Calculated properties

Within r2SCAN, MgZn2-type Mo₂Ni₃Si (partner: Ru(0001)) is found to have a work of adhesion Wad on Ru(0001) (r2SCAN) of 4.65 J m-2 and a ratio of work of adhesion to work of cohesion for the interface with Ru(0001) (DFT-r2SCAN) of 0.83.